crystal & symmetry & system & method & remark & result \\
\hline
YScNb2O8 & P2 & +1.5% biaxial strain in the (001) plane, other dimensions held & MACE-MPA-0 (machine-learned potential) & - & strain energy E$_{s}$ 5.389 meV/atom; direction-averaged in-plane stress σ$_{ip}$ (positive for tension) 4.442 GPa \\
FeEu$_{3}$O & #221 & -1% biaxial strain in the (110) plane & PET-OMat-S (machine-learned potential) & - & strain energy E$_{s}$ 1.398 meV/atom; direction-averaged in-plane stress σ$_{ip}$ (positive for tension) -0.873 GPa \\
TiMgS$_{3}$ & #1 & +0.75% shear strain between [100] and [010] & DFT (LDA) & - & strain energy E$_{s}$ 0.107 meV/atom; τ$_{shear}$ 0.242 GPa \\
HgCd$_{2}$Mg$_{2}$S$_{5}$ & #160 & -2.25% uniaxial strain along [0001], other dimensions held & DFT (PBEsol) & - & strain energy E$_{s}$ 3.647 meV/atom; stress along the uniaxial loading direction (positive for tension) -2.107 GPa \\
Ti$_{2}$GeSi$_{3}$ & #13 & +1% biaxial strain in the (001) plane & PET-OMAD-S (machine-learned potential) & - & strain energy E$_{s}$ 2.384 meV/atom; direction-averaged in-plane stress σ$_{ip}$ (positive for tension) 2.634 GPa \\
SnNi$_{3}$PbS$_{2}$ & #166 & +1.2% biaxial strain in the (0001) plane & SevenNet-l3i5 (machine-learned potential) & - & strain energy E$_{s}$ 1.042 meV/atom; direction-averaged in-plane stress σ$_{ip}$ (positive for tension) 0.806 GPa \\
GaIn$_{3}$PAs$_{3}$ & #160 & -1.5% uniaxial strain along [11-20] & PW91 & - & strain energy E$_{s}$ 1.383 meV/atom; stress along the uniaxial loading direction (positive for tension) -1.105 GPa \\
V$_{2}$NbTaO$_{10}$ & #6 & -2.4% biaxial strain in the (100) plane & DFT (r2SCAN) & - & strain energy E$_{s}$ 16.58 meV/atom; direction-averaged in-plane stress σ$_{ip}$ (positive for tension) -8.252 GPa \\
TaNO & #12 & -0.8% biaxial strain in the (001) plane & DFT (PBEsol) & - & strain energy E$_{s}$ 2.816 meV/atom; direction-averaged in-plane stress σ$_{ip}$ (positive for tension) -3.950 GPa \\
BN (boron nitride) & #216 & +2.4% uniaxial strain along [110] & DFT (PBE) & - & strain energy E$_{s}$ 8.950 meV/atom; stress along the uniaxial loading direction (positive for tension) 19.49 GPa \\
ZrGeO$_{4}$ (zirconium germanate) & #119 & +1.5% biaxial strain in the (110) plane & rigid-ion Morse (force field) & doubtful: it relaxed to a cell whose proportions differ from the given one's by over 8% & strain energy E$_{s}$ 4.835 meV/atom; direction-averaged in-plane stress σ$_{ip}$ (positive for tension) 4.154 GPa \\
RbBr & Pm-3m & +2.25% shear strain between [001] and [110] & DFT (PBE) & - & strain energy E$_{s}$ 0.293 meV/atom; τ$_{shear}$ 0.112 GPa \\